Computed values

| Compound | Symmetry | System | Theory | Remark | Strain energy [meV per atom] |
|---|---|---|---|---|---|
| Na4K2I5Cl | C2/m | +1.2% shear strain between [010] and [001] | r²SCAN | doubtful: the cell may not be fully relaxed | 0.169 |